With r2SCAN meta-GGA, we obtain for hafnium manganese nickel phosphide (Hf4MnNiP2) in Pm a states at Fermi level with spin-orbit coupling of 0.41 per eV per atom and a cohesive energy with spin-orbit coupling of 5.72 eV/atom.
With HSE06 hybrid DFT, we obtain for AgTeS2O8 in C2/m a sizes of the largest moments within atomic spheres (Te) of 0.26 μB.
Calculations on C12H12CrO6 in R3 with r2SCAN+rVV10 yield a mean Bader charge (Cr) of 1.18 e, a mean Bader charge (H) of 0.22 e, a mean Bader charge (C) of 0.29 e and a mean Bader charge (O) of -1.22 e.
With r2SCAN meta-GGA, we obtain for Zr4TaIn3 intermetallic in I4/mmm a unscreened plasma energy of free electrons of 1.86 eV, a least unscreened plasma energy over polarisations of 1.66 eV, a lowest plasmon of 14.79 eV, a sunlight absorbed by an opaque piece of 43 %, a daylight through a 10 nm film of 17 % and a width of hyperbolic range of 0.00 eV.
Calculations on copper manganese chloride (CuMnCl5) in C2/c with r2SCAN+U+rVV10 yield a formation energy of -0.98 eV per atom.
Calculations on titanium niobium carbide (TiNb5C5) in C2/m with r2SCAN meta-GGA yield a mean interband ε2 from 800 to 2500 nm of 34.
Calculations on Cs3Ag2I2Br3 in I4/mmm with r2SCAN+rVV10 yield a volume of 42.5 Å³ per atom.
Calculations on yttrium indium nitride (Y2InN) in P63/mmc with r2SCAN meta-GGA yield an absorption of a small sphere in water (400 to 700 nm) of 27 μm²/μm³ and an absorption of a small sphere in water (700 to 1350 nm) of 7.0 μm²/μm³.
Calculations on Cs2SnAsH in P21/m with r2SCAN with spin–orbit coupling yield a r2SCAN gap with the coupling of 0.87 eV.
With r2SCAN+U, we obtain for barium cobalt chromium oxide (BaCoCr2O8) in C2/m a mean spins with what they induce (Co) of 3 μB.
Calculations on VFeCoRu intermetallic in Pmmm with r2SCAN meta-GGA yield a permittivity at 633 nm (ε1) of 5.3 and a permittivity at 633 nm (ε2) of 32.
Calculations on actinium rhodium bromide (AcRhBr) in R-3m with r2SCAN+rVV10 yield a states at Fermi level with spin-orbit coupling of 0.23 per eV per atom.
With r2SCAN+rVV10 shifted to the HSE06 gap, we obtain for cesium nickel rhodium selenide (Cs2NiRh2Se4) in Fmmm a refractive index at 589 nm (along a) of 2.84, a refractive index at 589 nm (along b) of 2.60 and a refractive index at 589 nm (along c) of 2.65.
With r2SCAN with spin–orbit coupling, we obtain for lithium yttrium bromide in C2 a valence spin splitting of 0.00 meV and a conduction spin splitting of 0.00 meV.
With r2SCAN meta-GGA, we obtain for potassium sodium tantalum oxide (KNaTa2O6) in P4/mmm an electron mass (in the ab plane) of 0.45 m_e and an electron mass (along c) of 0.47 m_e.
With r2SCAN meta-GGA, we obtain for yttrium indium nitride (Y3InN2) in P63/mmc a colour CIELAB (L*) of 74, a colour CIELAB (a*) of 2, a colour CIELAB (b*) of 24 and a colour CIELAB (C*) of 24.